Simulation summary

| formula | system | method | remark | result |
|---|---|---|---|---|
| amorphous mixed oxide of indium, gallium and zinc in the atomic proportions 3:2:1 | O atom (bonded to 2 In and 1 Ga; 3.16 Å from the defect) at an O vacancy (charge +2; the missing O was bonded to 1 In and 2 Ga; nearest metals Ga at 1.7 Å, In at 2.4 Å, Ga at 2.9 Å, Ga at 3.0 Å and In at 3.4 Å) | r²SCAN | not checked against measurements; a learned potential made the glass; includes a lasting rearrangement of the glass; without the cell's charged background, about 0.2 eV higher per unit of positive charge; with the core hole its sign may differ | initial-state O 1s core-level binding energy shift relative to the O average in the defect-free film 0.13 eV; initial-state oxygen 1s core-electron binding energy minus that of the same atom without the defect 0.07 eV |
| hexagonal GaN (P63mc) with F substituting for 2.78% of the N atoms (1.2×10²¹ cm⁻³) | periodic array of neutral dopants, at the undoped r2SCAN lattice, third-lowest competing form, site symmetry 3m | r²SCAN | not checked against measurements | energy relative to the preferred form with site symmetry m 0.41 eV; mean NN distance dNN of F 2.163 Å; shortest F nearest-neighbor distance 1.843 Å; longest first-neighbour distance around the fluorine atom 2.270 Å; distance of F from the ideal lattice position 0.69 Å |